Simulation summary

Ti5TaCo6 (space group Cmmm)
functional: DFT-r2SCAN
energy of formation: -0.4 eV per atom